We ran r2SCAN on DyLuCu$_{2}$O$_{4}$ [P2/m, #10] and found that its distance from the electrons' edge to the other spin's is 0.00 eV, its electrons' distance to the next band at their edge is 0.99 eV, its holes' least distance to the next band, among the states near their edge is 0.01 eV, its hole mass in the lightest direction is 2.19 mₑ, its hole mass in the heaviest direction is 8.58 mₑ and its distance from the holes' edge to the other spin's is 0.00 eV. We ran a calculation of effective masses (r2SCAN on HSE06's structure, without spin-orbit coupling) on LiSi$_{3}$CN$_{3}$ [Cmc2$_{1}$, #36] and found that its distance from the electrons' edge to the other spin's is 0.00 eV, its electrons' distance to the next band at their edge is 0.40 eV, its holes' least distance to the next band, among the states near their edge is 0.00 eV, its hole mass in the lightest direction is 1.53 mₑ, its hole mass in the heaviest direction is 5.82 mₑ and its distance from the holes' edge to the other spin's is 0.00 eV. When Cd4B6O13 [I-43m] is calculated with a calculation of effective masses (r2SCAN on HSE06's structure, without spin-orbit coupling), the distance from the electrons' edge to the other spin's is 0.00 eV, the electrons' distance to the next band at their edge is 4.01 eV, the holes' least distance to the next band, among the states near their edge is 0.00 eV, the hole mass in the lightest direction is 7.40 mₑ, the hole mass in the heaviest direction is 7.40 mₑ and the distance from the holes' edge to the other spin's is 0.00 eV. When BiCuO2 [P21/m] is calculated with r2SCAN, the distance from the electrons' edge to the other spin's is 0.00 eV, the electrons' distance to the next band at their edge is 1.59 eV, the holes' least distance to the next band, among the states near their edge is 0.24 eV, the hole mass in the lightest direction is 1.09 mₑ, the hole mass in the heaviest direction is 6.70 mₑ and the distance from the holes' edge to the other spin's is 0.00 eV. We ran a calculation of effective masses (r2SCAN on HSE06's structure, without spin-orbit coupling) on zinc silicon nitride [P3m1, #156] and found that its distance from the electrons' edge to the other spin's is 0.00 eV, its electrons' distance to the next band at their edge is 3.31 eV, its holes' least distance to the next band, among the states near their edge is 0.00 eV, its hole mass in the lightest direction is 0.94 mₑ, its hole mass in the heaviest direction is 41.08 mₑ and its distance from the holes' edge to the other spin's is 0.00 eV. We ran a calculation of effective masses (r2SCAN on HSE06's structure, without spin-orbit coupling) on rock-salt SrO [Fm-3m] and found that its distance from the electrons' edge to the other spin's is 0.00 eV, its electrons' distance to the next band at their edge is 4.72 eV, its holes' least distance to the next band, among the states near their edge is 0.00 eV, its hole mass in the lightest direction is 1.40 mₑ, its hole mass in the heaviest direction is 1.40 mₑ and its distance from the holes' edge to the other spin's is 0.00 eV. We ran a calculation of effective masses (r2SCAN on HSE06's structure, without spin-orbit coupling) on Al2(CN2)3 [R-3c] and found that its distance from the electrons' edge to the other spin's is 0.00 eV, its electrons' distance to the next band at their edge is 1.36 eV, its holes' least distance to the next band, among the states near their edge is 0.00 eV, its hole mass in the lightest direction is 1.46 mₑ, its hole mass in the heaviest direction is 3.26 mₑ and its distance from the holes' edge to the other spin's is 0.00 eV. We ran a calculation of effective masses (r2SCAN on HSE06's structure, without spin-orbit coupling) on MgBe3S4 [I-42m] and found that its distance from the electrons' edge to the other spin's is 0.00 eV, its electrons' distance to the next band at their edge is 1.74 eV, its holes' least distance to the next band, among the states near their edge is 0.00 eV, its hole mass in the lightest direction is 0.90 mₑ, its hole mass in the heaviest direction is 0.99 mₑ and its distance from the holes' edge to the other spin's is 0.00 eV.